Formula & System & Method & Remark & Result \\
\hline
amorphous SiO2 with 4.1 OH per nm² & tricarbonyl(trimethylenemethane)ruthenium adsorbed on a full inhibitor layer of trimethoxy(propyl)silane (bound by Si(nPr)(OMe)3 + H* → SiC5H13O2* + CH4O; 2.8 per nm²), 1.45 nm² cell, gas at 10 Pa & transition-state theory on HSE06-D3(BJ)//r2SCAN+rVV10 & not checked against measurements; one patch of a glass that a learned potential made; the slab has a lower form; with estimated vibrations & log10 of the equilibrium site occupancy (fraction of sites) by the intact molecule at 250 °C, neglecting reactions -10.1 \\
amorphous Si₃N₄ surface with 4.3 NH₂ nm⁻² and 4.3 NH nm⁻² & Mo(CO)6 adsorbed on a full inhibitor layer of benzenethiol (bound by PhSH + NH2* → C6H5S* + NH3; 3.4 per nm²), less one molecule per cell,, 1.16 nm² supercell, gas pressure 10 Pa & transition-state theory on HSE06-D3(BJ)//r2SCAN+rVV10 & not checked against measurements; one patch of a glass that a learned potential made; the slab has a lower form; with estimated vibrations & log10 of the equilibrium site occupancy (fraction of sites) by the intact molecule at 250 °C, neglecting reactions -8.0 \\
amorphous Al₂O₃ with 7.2×10¹⁴ OH/cm² & MoO2Cl2 adsorbed on a full inhibitor layer of methanesulfonic acid (bound by MeSO3H + OH* → CH3SO3* + H2O; 3.6 per nm²), 1.11 nm² supercell, gas pressure 10 Pa & transition-state theory on HSE06-D3(BJ)//r2SCAN+rVV10 & not checked against measurements; one patch of a glass that a learned potential made; the slab has a lower form; with estimated vibrations & log10 of the equilibrium site occupancy (fraction of sites) by the intact molecule at 400 °C, neglecting reactions -6.5 \\
Si(100)-(2×1), with one Cl on each dimer atom & GeH4 adsorbed, 1.18 nm² cell, gas at 10 Pa & transition-state theory on r2SCAN+rVV10 & not checked against measurements & log10 of the equilibrium site occupancy (fraction of sites) by the intact molecule at 250 °C, neglecting reactions -8.5 \\
clean (0001) surface of ruthenium & tricarbonyl(trimethylenemethane)ruthenium adsorbed on a full inhibitor layer of iodoethane (bound by EtI → C2H4* + I* + ½ H2; 2.5 per nm²), less one molecule per cell,, 1.57 nm² supercell, gas pressure 10 Pa & transition-state theory on r2SCAN+rVV10 & not checked against measurements; the inhibitors move aside, over an unknown barrier; with estimated vibrations & log10 of the equilibrium site occupancy (fraction of sites) by the intact molecule at 250 °C, neglecting reactions 0.0 \\
(0001)-oriented 4H-SiC whose topmost Si atoms each carry one OH & (dimethylamino)trimethylsilane adsorbed, 0.98 nm² supercell, gas pressure 10 Pa & transition-state theory on optB88-vdW//r2SCAN+rVV10 & not checked against measurements; on the hexagonally stacked one of this polytype's two terraces & log10 of the equilibrium site occupancy (fraction of sites) by the intact molecule at 250 °C, neglecting reactions -7.1 \\
clean (111) surface of copper & tetrakis(dimethylamido)hafnium adsorbed on a full inhibitor layer of 1,2,4-triazole (bound by triazole → C2H2N3* + ½ H2; 5.4 per nm²), less one molecule per cell,, 1.48 nm² supercell, gas pressure 10 Pa & transition-state theory on r2SCAN+rVV10 & not checked against measurements; a better pose may have been missed; the inhibitors move aside, over an unknown barrier; with estimated vibrations & log10 of the equilibrium site occupancy (fraction of sites) by the intact molecule at 250 °C, neglecting reactions -4.1 \\
clean (110) surface of tungsten & MoCl5 adsorbed on a full inhibitor layer of methanesulfonic acid (bound by MeSO3H → CH3SO3* + ½ H2; 6.1 per nm²), less one molecule per cell,, 1.48 nm² supercell, gas pressure 10 Pa & transition-state theory on rev-vdW-DF2//r2SCAN+rVV10 & not checked against measurements; with estimated vibrations & log10 of the equilibrium site occupancy (fraction of sites) by the intact molecule at 400 °C, neglecting reactions -1.2 \\